Simulation summary

Crystal  Symmetry  System  Functional  g(E_F), electronic density of states per atom at the Fermi level [states/(eV atom)]
intermetallic Pt2Al3  P-3m1  substrate-free layer, 0.44 nm thick, parallel to the (10-10) plane, 4 atomic layers, both faces Al-terminated  PBEsol + non-self-consistent spin-orbit coupling on rescaled r2SCAN geometries  0.319